Computed values

Crystal  Symmetry  Functional  N_v at 300 K [cm⁻³]  Spacing between the uppermost valence band and the next one of like spin [eV]  Separation of the valence-band edges of the two spin channels [eV]
monoclinic K₂TlMoF₆  P2₁/c  r2SCAN+U  2.1e+20  0.00  1.74